## Cu2ZnGeTeS3 (No. 8), tungsten atom occupying a copper lattice site
the study of a defect (r2SCAN, against HSE06's band edges) results
defect formation energy E_f (E_F at midgap, most favorable chemical potentials): 4.14 eV

## YAg16Ga8Al7Te32 (No. 82)
HSEsol results
calculated density: 5.73 g/cm³
energy relative to the most stable decomposition products: 20 meV atom⁻¹

## danburite (CaSi2B2O8)
an optimally tuned hybrid results
calculated band gap: 9.7 eV

## zinc beryllium sulfide (Zn4BeS5) (No. 82), (120) surface plane
r2SCAN results
ionization potential (IP): 6.4 eV

## Hg2SnSiAs4 (I-4)
r2SCAN+rVV10 results
V/N: 26 A^3/atom

## beta-P4S5, (101) surface plane
r2SCAN+rVV10 results
surface energy γ: 0.2 J/m2

## Sc-Ni-Ru compound Sc2Ni3Ru (No. 194)
r2SCAN, from the Fermi surface results
directionally averaged Drude plasma energy: 3.19 eV

## Ag2SiSe3 (No. 36), temperature: 300
PET-OMAD, anharmonic (SCPH), on a structure that the potential relaxed and DFT didn't results
lowest static phonon frequency in the supercell at 300 K (SCPH, machine-learned potential): 6 cm^-1
static-limit frequency of the lowest-lying mode that doubles the unit cell, from SCPH at 300 K with a machine-learned force field: 6 cm^-1
σ^A (300 K, SCPH, MLIP, incl. zero-point motion): 0.34
vibrational free energy F_vib at T = 300 K (SCPH, ML potential): -45.7 meV atom⁻¹
anharmonicity score at 300 K for classical nuclei from SCPH with an ML potential: 0.35